Simulation summary

amorphous Si44O66 (SiOₓ, x = 1.5), one HF molecule, at one cell's bottleneck, in a ring of 7 Si and 7 O atoms, centred 2.33 Å from the nearest atom of the undisturbed glass, closest contact H to O 1.53 Å, at the transition state by r2SCAN+rVV10 (remark: the glass is a bond-switching model) → net Bader charge on the molecule -0.06 e, bond length of the molecule 0.955 angstrom, maximum host-atom displacement 0.26 angstrom, deformation energy of the glass 0.25 eV
a-GeSe2, one NH3 molecule, guest stationary in the most stable position of one cell, its centre 2.79 Å from the nearest atom of the empty glass, nearest guest–host pair N–Ge at 1.99 Å by r2SCAN+rVV10 (remark: a learned potential made the glass; bonds of the glass change) → net Bader charge on the molecule 0.11 e, bond length (maximum over the molecule's bonds) 1.033 angstrom, maximum host-atom displacement 1.16 angstrom, deformation energy of the glass 0.85 eV